Simulation summary

Q: What does r2SCAN give for a neutral aluminum-on-titanium antisite defect in tetragonal Al6ScTi [P4/mmm] (64-atom cell, from the pure elements)?
A: The formation enthalpy is 2.08 eV.

Task: estimate the HSEsol result for orthorhombic InZn5Zr6 [Immm].
Answer: calculated electronic band gap 0.00 eV

Q: What does HSE06+D3(BJ) give for Ta substituting for Ti in TiSe2 [C2/m] (1 in 12) (remark: doubtful: it includes the strain energy of another functional's geometry)?
A: The energy of substitution is 1.19 eV.

Q: What does HSE06 give for the (010) monoclinic MoTi4 surface [P2_1/m] (8.7 Å film)?
A: The DOS near E_F (about ±0.2 eV) is 0.792 states/eV per atom.

Task: estimate the PBEsol+SOC result for a substitutional titanium impurity at the lanthanum site in hexagonal La2O3 [P-3m1] (1 in 18).
Answer: total spin moment m_s of the cell 0.986 Bohr magnetons, maximum local spin moment 0.564 Bohr magnetons and maximum absolute local orbital moment 0.078 Bohr magnetons

Q: What does r2SCAN give for tetragonal Ag2PtY3 [P4/mmm]?
A: The unit cell dimension a is 3.567 angstrom, the length of lattice vector c is 10.79 angstrom, the volumetric mass density is 8.193 g cm⁻³, the mean NN distance is 3.069 angstrom and the avg. distance from Pt to its 8 NNs is 3.024 angstrom.

Q: What does LDA give for tetragonal BIr2NiSc [P4/mmm] (remark: doubtful: the average over energy may be far from the value at the Fermi level itself, and can even change the other way)?
A: The DOS near E_F (about ±0.4 eV) is 0.326 states/eV per atom.

Q: What does PBEsol give for rhombohedral GaIn3P2Sb2 [R3m]?
A: The cell volume per atom is 28.3 Å³/atom.

Task: estimate the r²SCAN+rVV10 result for Cd substituting for Ag (2-fold site) in AgSbS2 [P-1] (1 in 8).
Answer: energy of substitution 0.32 eV

Task: estimate the EAM (force field) result for tetragonal Co2Mo2W [I4mm].
Answer: minimum optical phonon frequency ω_min at the Γ point (imaginary modes negative) 115.1 cm⁻¹

Task: estimate the MACE-MPA-0 (machine-learned potential) result for a substitutional niobium impurity at the mercury site in stannite Cu2GeHgS4 [I-42m] (1 in 5).
Answer: energy of substitution -0.66 eV

Q: What does HISS give for the (010) monoclinic MgSeTe3Zn3 surface [Cm] (10.7 Å film)?
A: The calculated direct band gap is 3.056 eV.

Q: What does HSE06 give for orthorhombic BaO6Ru2 [Pbam]?
A: The DOS near E_F (about ±0.4 eV) is 0.484 states/eV per atom.

Task: estimate the r²SCAN+D3(BJ) result for monoclinic BrPoRh [C2/m].
Answer: formation enthalpy -0.52 eV/atom

Q: What does HSE06 give for the (001) monoclinic AuNiY surface [P2_1/c] (13.7 Å film) (remark: doubtful: it includes the strain energy of another functional's geometry)?
A: The surface energy is 1.40 J/m^2.

Task: estimate the rSCAN result for a sheet of Ca2In2S5 [P-3m1] (2 layers).
Answer: average electron effective mass 0.21 m0

Task: estimate the LDA result for the (100) surface of Sc2Ti2Sn2O [I4/mmm] (4.1 Å film) (remark: doubtful: it includes the strain energy of another functional's geometry).
Answer: surface energy 1.61 J/m^2

Q: What does PBEsol+D3(BJ) give for Rb2AsOF5 [I4mm] (remark: doubtful: it includes the strain energy of another functional's geometry)?
A: The formation enthalpy is -2.36 eV/atom.

Q: What does PBEsol give for tetragonal Ge2MoTi2Zr [P4mm]?
A: The cell volume per atom is 16.2 Å³/atom.

Task: estimate the PBEsol result for a substitutional strontium impurity at the cesium site in tetragonal As3CsMg2Zn2 [P-4m2] (1 in 4).
Answer: energy of substitution 0.18 eV

Q: What does r2SCAN give for the (11-20) surface of LaSc2NO2 [P-3m1] (9.7 Å film)?
A: The surface energy is 1.96 J/m^2.

Q: What does PBEsol give for a neutral hafnium vacancy (14-fold site) in trigonal FeGe2Hf6 [P31m] (27-atom cell)?
A: The DOS near E_F (about ±0.4 eV) is 0.885 states/eV per atom.

Task: estimate the SevenNet-0 (machine-learned potential) result for a substitutional cadmium impurity at the aluminum site (next to 4 Rh and 4 Ru) in tetragonal Al4RhRu3 [P4/mmm] (1 in 16).
Answer: energy of substitution 2.63 eV

Task: estimate the r2SCAN result for a neutral Pt vacancy (site 4 of 4) in ZrTi2Pt9 [P4/mmm] (24-atom cell).
Answer: average displacement of first-nearest-neighbor atoms away from the defect site -0.040 angstrom and maximum host-atom displacement 0.084 angstrom

Q: What does r2SCAN give for the (11-20) rhombohedral InSbSe2 surface [R-3m] (6.2 Å film)?
A: The surface energy is 0.38 J/m^2.

Q: What does r2SCAN give for the (010) surface of Ag2ZnIn2S5 [Cm] (7.9 Å film)?
A: The ionization potential is 5.77 eV.

Task: estimate the r2SCAN result for the (001) surface of B20 MnSi [P213] (6.7 Å film) (remark: doubtful: it includes the strain energy of another functional's geometry).
Answer: surface energy 1.81 J/m^2

Q: What does PBEsol give for a neutral Zn vacancy in Mg6ZnAl [P-6m2] (48-atom cell, from the pure elements)?
A: The formation enthalpy is 0.90 eV.

Q: What does HSE06 give for tetragonal AsCsMg4P2 [P4/mmm]?
A: The calculated width of the largest electronic gap close to E_F is 1.891 eV and the calculated ε(lowest unoccupied) − ε(highest occupied) is 1.891 eV.

Task: estimate the PBEsol result for tetragonal ordered HfSi0.5Ge0.5 [P4/mmm].
Answer: cell volume per atom 19.1 Å³/atom

Q: What does HSEsol give for the (110) surface of LaYAgZn [F-43m] (7.7 Å film)?
A: The WF is 3.17 eV.

Q: What does r2SCAN give for Mg6Zn3HgS2Te8 [Cm]?
A: The average electron effective mass is 0.22 m0.